{"compound": "Gd2Ti2O7", "space_group": "No. 12", "method": "r²SCAN", "magnetic moment per atom [Bohr magnetons per atom]": 0.00}
{"compound": "TlSbTe2", "space_group": "No. 166", "system": "(0001) face, top layer half a layer of Tl, then Te, from the bulk band edges", "method": "HSE06", "ionization energy [eV]": 3.70}
{"compound": "Co5B16", "space_group": "Pmma", "system": "(101) surface, ending in Co (out of CoB) over 2 B (out of CoB2), B, Co and B", "method": "r²SCAN", "work function [eV]": 5.16}
{"compound": "BaAgSF", "space_group": "P4/nmm", "system": "(102) surface, ending in AgF over BaS, from the bulk band edges", "method": "r²SCAN", "ionization energy [eV]": 4.28}
{"compound": "Y2ZnS4", "space_group": "No. 62", "system": "S-on-Zn antisite", "method": "r²SCAN with HSE06 band edges", "N_unpaired (q = +2)": 0.00, "N_unpaired (q = +1)": 1, "N_unpaired (q = 0)": 0.00, "N_unpaired (q = -1)": 1, "N_unpaired (q = -2)": 0.00}
{"compound": "theta-Al2O3", "system": "missing O atom neighboring Mg incorporated on the Al sublattice", "method": "HSE06", "(+/-) charge transition level above the VBM [eV]": 3.76, "(+/-) charge transition level below the CBM [eV]": 2.81}
{"compound": "La3RhO6", "space_group": "No. 148", "system": "(21-34) face, top layer La3RhO6, then La3RhO6, from the bulk band edges", "method": "r²SCAN", "ionization energy [eV]": 3.26}
{"compound": "Sr5SeS4", "space_group": "C2/m", "system": "Cl on S's site, site 4i at 0.4 0 0.1", "method": "r²SCAN+rVV10 with HSE06 band edges", "remark": "further charges may be stable", "(+/0) charge transition level above the VBM [eV]": 3.24, "(+/0) charge transition level below the CBM [eV]": 0.05}
{"compound": "baddeleyite-type HfO2", "system": "interstitial H neighboring Ca incorporated on the Hf sublattice", "method": "r²SCAN", "remark": "the host may rearrange around Ca_Hf–H_i(+1); the host may rearrange around Ca_Hf(0)", "pairing energy (Ca(Hf)^0 + H(i)^+ → (Ca(Hf)–H(i))^+, positive means attraction) [eV]": 0.21}
{"compound": "CexLa1−xFe2P2 (x = 0.5)", "space_group": "No. 139", "system": "random substitutional alloy", "method": "r²SCAN", "average volume per atom [Å³ per atom]": 16.6}
{"compound": "MoSeS", "space_group": "No. 164", "system": "Ni incorporated on the Mo sublattice", "method": "r²SCAN+rVV10 with HSE06 band edges", "remark": "further charges may be stable", "zero-phonon line (ZPL) for electron capture at q = 0 [eV]": 0.77, "relaxation energy E_rel (electron capture, initial charge 0) [eV]": 0.07, "PL band maximum ħω_max for radiative capture of a CBM electron in charge state 0 [eV]": 0.70, "emission bandwidth at 300 K for electron capture by a center of charge 0 [eV]": 0.14}
{"compound": "Sr2Sc2(B2O5)(BO3)2", "space_group": "P-1", "system": "Be on B's site, site 2i at 0.15 0.84 0.9, in the growth that favours it most", "method": "r²SCAN with HSE06 band edges", "remark": "further charges may be stable", "formation energy with the Fermi level at midgap [eV]": 0.14}